LDA predicts that Cd2SeTe (space group R-3m) (constrained to the Sn2SeTe lattice) has a D(E) averaged from about 0.2 eV below to about 0.2 eV above E_F of 0.406 states/eV per atom and an average band velocity magnitude at E_F of 4.145 10⁵ m/s. PBEsol predicts that the W-Mo compound W5Mo (space group Cmmm) (ε_[100] = -1%, uniaxial) (remark: doubtful: the k-mesh, or the interpolation on it, may be too coarse) has a D(E) averaged from about 0.2 eV below to about 0.2 eV above E_F of 0.500 states/eV per atom. PET-OMAD-S (machine-learned potential) predicts that LiBe2SiGe (space group P4/nmm) has a heat of formation of 0.01 eV/atom. SevenNet-0 (machine-learned potential) gives In2SiS (space group R3m) a softest optical mode frequency at q = 0 (negative if unstable) of 46.97 cm⁻¹. PBE gives the yttrium scandium oxide YScO3 (space group P6_3/mmc) (ε_[1-100] = +0.8%, uniaxial) an E(ε) − E(0) of 0.428 meV per atom and a uniaxial stress (+ tensile, − compressive) of 1.363 GPa. PBE+D3(BJ) gives ZrSnTe4 (space group P2/m) (+3% uniaxial strain along [001]) a D(E) averaged from about 0.2 eV below to about 0.2 eV above E_F of 0.476 states/eV per atom, an E(ε) − E(0) of 3.868 meV per atom and a uniaxial stress (+ tensile, − compressive) of 1.438 GPa. SevenNet-l3i5 (machine-learned potential) predicts that GeSiS4 (space group I-4) (+2% (001) biaxial strain, out-of-plane dimension fixed) has an E(ε) − E(0) of 2.082 meV per atom and an avg. in-plane stress (+ = tension) of 0.641 GPa. PBEsol predicts that the Ni-Au-Ag compound Ni2AuAg (space group Pmm2) (-3% strain along [100], no Poisson relaxation) has an average band velocity magnitude at E_F of 2.433 10⁵ m/s, a maximum local spin moment of 0.297 μB, an E(ε) − E(0) of 10.94 meV per atom and a uniaxial stress (+ tensile, − compressive) of -8.976 GPa.